Simulation summary

- Ga$_3$AlN$_4$ (space group Fmm2, no. 42), neutral missing N atom (site 1 of 4), 32-atom cell, from the pure elements: r²SCAN formation energy 4.64 eV
- CsLiZrF$_6$ (space group P312, no. 149), (11-20) surface plane, 8.2 Å film: LDA ionization potential 7.00 eV